Simulation summary

Calculations on Al(N(CH₃)₂)3/NiAl(110) (Al/Ni-terminated) with rev-vdW-DF2 yield a shortest Al-Ni distance (adsorbate Al, surface Ni) of 2.39 angstrom, a minimum Al(ads)-Al(surf) bond distance of 2.93 angstrom, a shortest N-Al distance (adsorbate N, surface Al) of 2.05 angstrom, a maximum Al-N bond length within the adsorbate of 2.00 angstrom and a maximum C-N bond length within the adsorbate of 1.49 angstrom.